Computed values

amorphous 68.4HfO₂–15.1Nb₂O₅–9.2Al₂O₃–7.2La₂O₃ (mol%) was studied in r2SCAN+rVV10 (remark: a learned potential made the glass), where its dielectric constant (electronic part) equals 4.26 and its static dielectric constant ε0 equals 21.0.
Within r2SCAN+rVV10, amorphous 33.3B₂O₃–53.3MgO–13.3SiO₂ (mol%) (remark: a learned potential made the glass) is found to have a dielectric constant (electronic part) of 2.46 and a static dielectric constant ε0 of 6.48.
amorphous Ge₁₆Se₇₅S₉ was studied in r2SCAN+rVV10 (remark: a learned potential made the glass), where its dielectric constant (electronic part) equals 6.31 and its static dielectric constant ε0 equals 7.70.
amorphous 68.2SiO₂–17.6La₂O₃–14.1CaO (mol%) was studied in r2SCAN+rVV10 (remark: a learned potential made the glass), where its dielectric constant (electronic part) equals 2.98 and its static dielectric constant ε0 equals 10.9.
amorphous 48.2ZnO–20.5In₂O₃–31.3SnO₂ (mol%) was studied in r2SCAN+rVV10 (remark: a learned potential made the glass), where its dielectric constant (electronic part) equals 4.40 and its static dielectric constant ε0 equals 15.8.
amorphous 53.8Al₂O₃–38.5SiO₂–7.7ZrO₂ (mol%) was studied in r2SCAN+rVV10 (remark: a learned potential made the glass), where its dielectric constant (electronic part) equals 2.69 and its static dielectric constant ε0 equals 6.83.
amorphous Si₅₄H₄₆ (density 1.704 g/cm³) was studied in r2SCAN+rVV10 (remark: a learned potential made the glass), where its dielectric constant (electronic part) equals 7.47 and its static dielectric constant ε0 equals 9.10.
amorphous Si₀.₆₇Al₀.₃₃O₀.₉₇₆N₀.₅₇₃ was studied in r2SCAN+rVV10 (remark: a learned potential made the glass), where its dielectric constant (electronic part) equals 3.05 and its static dielectric constant ε0 equals 7.09.
Within r2SCAN+rVV10, amorphous 66.7Al₂O₃–33.3ZrO₂ (mol%) (remark: a learned potential made the glass) is found to have a dielectric constant (electronic part) of 3.22 and a static dielectric constant ε0 of 12.9.
Within r2SCAN+rVV10, amorphous In65Ge22Zn13 oxide (remark: a learned potential made the glass) is found to have a dielectric constant (electronic part) of 4.13 and a static dielectric constant ε0 of 13.6.
Within r2SCAN+rVV10, amorphous Al62La38 oxide (remark: a learned potential made the glass) is found to have a dielectric constant (electronic part) of 3.36 and a static dielectric constant ε0 of 14.7.
amorphous 41.7La₂O₃–33.3HfO₂–13.3Y₂O₃–11.7Ta₂O₅ (mol%) was studied in r2SCAN+rVV10 (remark: a learned potential made the glass), where its dielectric constant (electronic part) equals 4.22 and its static dielectric constant ε0 equals 25.1.